Simulation summary

| Compound | Space group | Theory | V_zz at the Ca nucleus [×10²¹ V/m²] | (V_xx − V_yy)/V_zz at the Ca site | Absolute value of eQV_zz/h at the calcium nucleus [MHz] | Highest pure quadrupole resonance frequency of calcium [MHz] | V_zz at the Mg nucleus [×10²¹ V/m²] | V_zz at the B nucleus [×10²¹ V/m²] |
|---|---|---|---|---|---|---|---|---|
| cubic Ca4MgB3N6 | Im-3m, no. 229 | r²SCAN | -3.11 | 0.00 | 3.07 | 0.657 | 0.00 | -3.45 |